Computed values

Task: estimate the r2SCAN+rVV10 result for the Cs$_2$Ru$_3$Rh$_3$P$_5$(001) surface (Imm2, No. 44) (different surface termination).
Answer: surface energy per unit area 0.7 J/m²

Q: What does LDA give for Pb in Cu at 400 °C?
A: The solute–vacancy binding energy is 0.652 eV, the activation energy for vacancy–solute exchange is 0.209 eV, the Ω$_{rel}$ of the solute is 13.6 Å³ and the log10 impurity diffusivity [cm^2/s] is -13.73.